Within DFT (PBE), hcp Ru in P63/mmc is found to have a lattice parameter a of 2.720 angstrom, a c-axis length of 4.296 angstrom, a density ρ of 12.20 g/cm^3 and a mean NN distance of 2.661 angstrom. Experimentally, it has a = 2.706 Å (close-packed hexagonal, 298 K) and a density of 12.45 g/cm³ (wrought metal).

chalcopyrite CuGaSe$_{2}$ (under uniaxial strain of +1% in the [110] direction) was studied in DFT (PBEsol), where its lattice parameter a equals 5.603 angstrom, its c-axis length equals 11.01 angstrom, its density ρ equals 5.595 g/cm^3, its mean NN distance equals 2.398 angstrom, its minimum first-shell distance around Se equals 2.386 angstrom and its first-shell Se bond distance (max.) equals 2.439 angstrom. Measurements on unstrained CuGaSe2 (I-42d) find a = 5.61 Å (298 K). Measurements on unstrained CuGaSe2 (chalcopyrite, I-42d) find a density of 5.56 g/cm³.